| Crystal | Symmetry | Case | Method | Remark | ⁹¹Zr anisotropic hyperfine coupling constant b (A∥ = a + 2b) [MHz] |
|---|---|---|---|---|---|
| monoclinic ZrO2 | #14 | complex of a C dopant on an O site and a Hf dopant on a Zr site, charge +3, spin 1/2, on the O site with 3 Zr at a mean 2.09 Å, about C1 symmetry, nucleus: Zr with 6 O at 2.06 to 2.21 Å and 1 C at 2.33 Å, 2.33 Å from the atom with the most spin | r2SCAN on HSE06 geometries | the isotropic part lacks core polarization; in a test radical the isotropic part was over 25% off the all-electron value | -11.5 |